Computed values

| formula | case | theory | remark | result |
|---|---|---|---|---|
| Nb/W(100) (single adatom) | - | r2SCAN+rVV10 | the slab's magnetism may be an artefact | shortest interatomic distance to W at the equilibrium adsorption site (lowest in energy) 2.61 angstrom; adatom z coordinate at its ground-state site, with the clean surface's topmost atom at z = 0 1.50 angstrom; QTAIM (Bader) charge at the minimum-energy site 0.19 e; unsigned Hirshfeld spin moment of the adatom in its ground-state adsorption site 0.01 Bohr magnetons |
| α-cristobalite SiO2(101) with a single-silanol density of 4.9 nm⁻² | reaction O-Ta(NMe2)4* → O-TaH(NMe2)3* + MeN=CH2 (β-hydride elimination; following O-H* + Ta(NMe2)5 → O-Ta(NMe2)4* + HNMe2; the grafted Ta is bonded to one O of the surface), calculated in a cell of 1.63 square nanometers | r2SCAN+rVV10 | not checked against measurements; a lower path may exist; the saddle may be that of another motion | activation energy 1.83 eV; back-reaction barrier from the surface-bound products 0.11 eV; overall barrier height including desorption, max(Ej − Ei) over all states i and later states j 2.24 eV |